First-principles data

Formula; Symmetry; System; Functional; Remark; Result
Rb3NbSe3Te; R3m; neutral Nb-on-Te antisite, 32-atom cell, from the pure elements; HSE; -; formation energy 7.16 eV
Cd2Zn2S3Se; R3m; neutral Cd vacancy (V_{Cd}) (site 1 of 2), 32-atom cell; r2SCAN+D3(BJ); doubtful: the moment doesn't fit the electron count, so bands are partly filled on this k-mesh; "net spin moment of the cell 1.542 μB; largest spin moment on one atom 0.216 μB"
CaZnAl; C2/m; Mg atom occupying a Zn lattice site (Mg_{Zn}), 1 in 12; PET-OMAD-S (machine-learned potential); -; substitution energy 0.46 eV
L12 PtCu3; -; neutral Cu vacancy (V_{Cu}), 32-atom cell; r²SCAN; -; "mean outward shift of the defect site's first shell of neighbours -0.022 Å; largest shift of a host atom 0.034 Å"